First-principles data

vacuum-separated HfO₂ (100) slab containing 8 cation planes and constructed from the tetragonal structure (space group P42/nmc), 5 adsorbed H₂O per face per 37 Å² surface unit cell, indices based on a 3.6 × 3.6 × 5.2 Å unit cell; r2SCAN+rVV10 (remark: not checked against measurements; it may have no barrier to the lower form; only metastable); average Bader charge of surface H₂O not bonded to any cation: 0.00 e